CF2 adsorbed at the bare (110) facet of RuAl, adsorbed without dissociation, 1.00/nm² by r²SCAN+rVV10 (remark: at best metastable, as a reacted form is lower in r2SCAN+rVV10) → q_ads (Bader, net) -0.62 e, adsorbate-induced work-function shift, Δφ 0.31 eV
slab model of the tetragonal HfO2 (001) surface (P42/nmc, free-standing, 2 cation layers), hkl relative to a 3.6 Å × 3.6 Å × 5.2 Å cell, unpassivated, symmetry enforced by one-shot HSE06 on r²SCAN+rVV10 orbitals and geometries (remark: not checked against measurements; keeps its phase only while its symmetry is held; the k-mesh can miss a band edge) → average ionization potential of the two surfaces 8.48 eV, mean electron affinity of the two faces 2.72 eV, calculated Eg (counting any surface states) 5.8 eV
free-standing graphene sheet with one Kr atom on it and a V6 pore (one missing hexagon) whose 6 edge atoms are replaced by N by HSE06-D3(BJ) on r²SCAN+rVV10 geometries (remark: r2SCAN+rVV10 missed its lab check on the few such cases measured; partly strain, at r2SCAN+rVV10's lattice constant) → energy at the top of the permeation barrier, measured from the gas-phase level 1.10 eV, energy barrier Eb for crossing the membrane from the physisorption well 1.30 eV
bare W(110), reaction AlMe2(OiPr) → AlMe(OiPr)* + Me* (AlMe2(OiPr) = isopropoxodimethylaluminium) at a full inhibitor layer of acetylacetone (enol) (bound by Hacac → C5H7O2* + ½ H2; 2.7 per nm²), 1.48 nm² cell, gas at 10 Pa by transition-state theory on optB88-vdW//r²SCAN+rVV10 (remark: not checked against measurements; from a constrained structure, not a true saddle; the product can fall back, so it assumes a further step that takes 1 s; with estimated vibrations) → log10(r_net / s⁻¹) per site at 150 °C, competing reactions neglected -18.5, log10(r_net / s⁻¹) per site at 250 °C, competing reactions neglected -18.0, log10(r_net / s⁻¹) per site at 350 °C, competing reactions neglected -17.6
(Lu, Ta)-codoped t-ZrO2 (P42/nmc) with dopants on 3.12% and 3.12% of cation sites, respectively, zero external stress, random alloy modelled by one Zr30LuTaO64 SQS by r²SCAN+rVV10 (remark: not checked against measurements) → mean electronic dielectric constant 5.09
clean Mo(110), reaction [C6H5N]H* + MoCp2H2 → [C6H5N]MoH(C5H5)2* + H2 (MoCp2H2 = bis(cyclopentadienyl)dihydridomolybdenum) at a full inhibitor layer of aniline (bound by aniline → C6H6N* + ½ H2; 2.6 per nm²), in-plane cell area 1.54 nm², pressure of the gas 10 Pa by transition-state theory on r²SCAN+rVV10 (remark: not checked against measurements; from a constrained structure, not a true saddle; the final products' energy is unknown; with estimated vibrations) → log10(r_net / s⁻¹) per site at 150 °C, competing reactions neglected -31.8, log10(r_net / s⁻¹) per site at 250 °C, competing reactions neglected -26.0, log10(r_net / s⁻¹) per site at 350 °C, competing reactions neglected -22.0
pristine p(2×2)-reconstructed Ge(100) with buckled dimers, O atom (bonded to H and C, and to Ge of the surface) of intact adsorbed EtOH, at a coverage of 0.78/nm² by HSE06 ΔSCF on r²SCAN+rVV10 geometries → O 1s core-electron binding energy (CEBE) from the adsorbate-free substrate's vacuum level on a scale anchored to one measured line 538.80 eV
Hf2SnC MAX phase (P63/mmc), r2SCAN lattice parameters and atomic positions by r²SCAN + Boltzmann transport with a constant mean free path (remark: this method missed its lab check) → Hall carrier concentration nH at 295 K (from the magnitude of the mean RH) 4.68 ×10²² cm⁻³, μH(295 K) per nm of mean free path 0.960 cm²/Vs
In-Ga-Zn oxide (amorphous, 3:1:1 metal atomic ratio), H atom (of a hydroxyl; nearest O at 0.975 and 2.06 Å; its O has Zn at 2.12 Å (which has 4 O), In at 2.22 Å (6 O), In at 2.23 Å (5 O)) at interstitial H (charge +1; as a hydroxyl; nearest metals In at 2.5 Å, Zn at 2.6 Å, In at 2.8 Å, In at 2.8 Å and Zn at 2.8 Å) by r2SCAN (remark: such values missed their lab check, which had only other elements; a learned potential made the glass; includes a lasting rearrangement of the glass) → quadrupolar coupling C_Q(²H) 0.270 MHz, electric field gradient asymmetry parameter 0.03
an isolated pair of neutral H and Ti atoms, lowest electronic state found, classical scattering by the repulsive part of the potential, by centre-of-mass energy by scalar-relativistic Hartree-Fock (remark: not checked against measurements) → MTCS at 100 eV 0.810 Å², MTCS at 300 eV 0.358 Å², MTCS at 1000 eV 0.111 Å², MTCS at 3000 eV 0.0296 Å²
InGaZnO4 (P2/m), interstitial N, Ga and Zn ordered in rows, charge +1, spin 1, about Cs symmetry by DD-PBE0 on HSE06 geometries (remark: this charge is never the stable one) → sum of Ga atomic spin populations 0.01 electrons, sum of In atomic spin populations 0.07 electrons, sum of N atomic spin populations 1.20 electrons, sum of O atomic spin populations 0.73 electrons, sum of Zn atomic spin populations 0.00 electrons
beta-Ga2O3 (C2/m), interstitial O next to interstitial O, charge -1, spin 1/2, about Ci symmetry, nucleus: O with 3 Ga at 1.84 to 1.96 Å, 2.52 Å from the atom with the most spin, mean of 2 alike by PBEsol on HSE06 geometries (remark: this charge is never the stable one) → ¹⁷O isotropic hyperfine coupling constant -10.4 MHz, uniaxial hyperfine constant b of the oxygen-17 nucleus (A∥ = a + 2b) -4.08 MHz, ¹⁷O quadrupolar coupling constant CQ 5.44 MHz, Voronoi atomic spin population ρ 0.023 electrons